Computed values

compound  system  theory  remark  change in vacuum level on surface modification, aligned to the potential in the slab interior [eV]
initially bare amorphous InGaZnO4, after adsorbing 1.7 HF per nm²  1.16 nm² cell  HSE06//r2SCAN+rVV10  a rebuilt layer, which a real surface needn't reach; one patch of a glass that a learned potential made  -0.54